Calculated properties

Crystal  Case  Theory  Remark  Thermodynamic transition level ε(+2/+1) relative to the valence band maximum at a hydrostatic volumetric strain of -1.5% [eV]  Thermodynamic transition level ε(+2/+1) relative to the valence band maximum at a hydrostatic volumetric strain of +1.5% [eV]  Thermodynamic transition level ε(+2/+1) relative to the valence band maximum under -2% biaxial strain in the (001) plane [eV]  Thermodynamic transition level ε(+2/+1) relative to the valence band maximum under +2% biaxial strain in the (001) plane [eV]  (+2/+1) charge transition level above the VBM at -1% strain under uniaxial stress along [100], most favorable defect orientation [eV]  (+2/+1) charge transition level above the VBM at +1% strain under uniaxial stress along [100], most favorable defect orientation [eV]
4H-SiC  $\mathrm{Mo_{Si}}$, charge-state-specific ground-state geometry  HSE06 hybrid DFT  its two charges lie on unlike sites or axes; not checked against measurements  0.544  0.510  0.532  0.359  0.460  0.467